A (001) film of MnSi2 (about 15 Å thick, with Au for the outermost Si) was studied in PBEsol, where its work function Φ equals 4.89 eV.
A neutral N vacancy defect in Ga2NTa4 in Pbam (28 atoms/cell) was studied in r²SCAN, where its mean outward NN displacement Δr around the defect equals -0.007 Å and its largest displacement magnitude among host-lattice atoms equals 0.078 Å.
Within PET-OMat-S (machine-learned potential), Fe6SiSn2 in P-62m is found to have a cell volume per atom of 14.1 Å³ per atom.
Within HSE06+D3, a 2D sheet of HfI6Na2 in R-3 (3 ML) is found to have an average nearest-neighbor distance of 2.919 Å, a thickness d from the bottommost to the topmost atom of 17.01 Å and an average layer spacing d_avg of 6.815 Å.
Within PBEsol, NaLiBe2P2 in P-3m1 is found to have an ε(0) of 14.3.
Within r2SCAN-L, Li5CuO4 in P-1 (remark: doubtful: it includes the strain energy of another functional's geometry) is found to have a formation energy of -1.67 eV per atom.
Within optPBE-vdW, Ag2AlGaSe8Zn4 in Amm2 is found to have an electron band mass of 0.08 mₑ.
Within MACE-MPA-0 (machine-learned potential), CaO4SnZn2 in Pmm2 is found to have a cell volume per atom of 16.9 Å³ per atom.